Computed values

AgCuGa2Se4 [I-4], neutral Se vacancy by DFT-r2SCAN -> change of the net moment by a vacancy 0.00 μB
tetragonal CrGeSbO6 [P4_2nm], neutral O vacancy (VO) by r2SCAN+U -> change of the net moment by a vacancy 0.00 μB
V2SiO5 [I41/amd], neutral O vacancy by DFT-r2SCAN -> change of the net moment by a vacancy 0.00 μB
monoclinic Hg3Al2Se6 [C2], neutral Se vacancy (VSe) by DFT-r2SCAN -> change of the net moment by a vacancy 0.00 μB
tetragonal Ti4Ga2AlGe5 [I-4m2], neutral Ti vacancy (VTi) by DFT-r2SCAN -> change of the net moment by a vacancy 0.00 μB
stannite Cu2CdGeTe4, neutral Te vacancy (VTe) by r2SCAN+rVV10 -> change of the net moment by a vacancy 0.00 μB
monoclinic Ca4SiN4 [P2_1/c], neutral N vacancy (VN) by DFT-r2SCAN -> change of the net moment by a vacancy 1 μB
tetragonal ThNiBN [P4/nmm], neutral N vacancy (VN) by DFT-r2SCAN -> change of the net moment by a vacancy 0.07 μB
cubic ScAu2In [Fm-3m], neutral Sc vacancy (VSc) by DFT-r2SCAN -> change of the net moment by a vacancy 0.00 μB
rhombohedral CdGa4As4S [R3m], neutral S vacancy (VS) by r2SCAN+rVV10 -> change of the net moment by a vacancy 0.00 μB
rhombohedral Al4C3 [R-3m], neutral Al vacancy (VAl) by r2SCAN+rVV10 -> change of the net moment by a vacancy 1.12 μB
orthorhombic RbGd2CuSe4 [Cmcm], neutral Se vacancy (VSe) by r2SCAN+rVV10 -> change of the net moment by a vacancy 0.00 μB
trigonal Ca2Au6Sb [P-3], neutral Ca vacancy (VCa) by DFT-r2SCAN -> change of the net moment by a vacancy 0.00 μB
orthorhombic Be2PN3 [Cmc2_1], neutral Be vacancy (VBe) by DFT-r2SCAN -> change of the net moment by a vacancy 2 μB
rhombohedral LiBiTe2 [R-3m], neutral Bi vacancy (VBi) by r2SCAN+rVV10 -> change of the net moment by a vacancy 0.00 μB
1T-GeTe2 [P-3m1], neutral Ge vacancy (VGe) by r2SCAN+rVV10 -> change of the net moment by a vacancy 0.00 μB